With r2SCAN+U, we obtain for monoclinic Cu3HfTa3O11 [Cc] a theoretical density of 8.43 g/cm3 and an energy relative to competing phases of 43 meV per atom.
Calculations on orthorhombic PbMg2O4 [Pbam] with r2SCAN yield a theoretical density of 6.34 g/cm3 and a cohesive energy (E_coh) of 4.57 eV/atom.
Calculations on tetragonal AlCrZr12N16 [P4/mmm] with r2SCAN yield a theoretical density of 6.35 g/cm3, an energy relative to competing phases of 25 meV per atom, a cohesive energy (E_coh) of 6.83 eV/atom and a DOS at the Fermi level of 0.15 per eV per atom.
With r2SCAN, we obtain for hexagonal RhPdBeAl5 [P-6m2] a theoretical density of 5.00 g/cm3, an energy relative to competing phases of 84 meV per atom, a cohesive energy (E_coh) of 4.45 eV/atom and a DOS at the Fermi level of 0.15 per eV per atom.
Calculations on monoclinic GdB3O6 (gadolinium metaborate) [Cc] with r2SCAN yield a theoretical density of 3.41 g/cm3 and a cohesive energy (E_coh) of 6.81 eV/atom.
With r2SCAN, we obtain for trigonal Li4Zr5N7 [P-3m1] a theoretical density of 5.58 g/cm3, an energy relative to competing phases of 9 meV per atom, a cohesive energy (E_coh) of 5.81 eV/atom and a DOS at the Fermi level of 0.17 per eV per atom.
Calculations on monoclinic Cu2Ta4O11 [C2/c] with r2SCAN+U yield a theoretical density of 8.16 g/cm3 and an energy relative to competing phases of 21 meV per atom.
Calculations on monoclinic CoTaO4 [P21/c] with r2SCAN+rVV10 yield a theoretical density of 8.25 g/cm3, an energy relative to competing phases of 81 meV per atom and a cohesive energy (E_coh) of 6.44 eV/atom.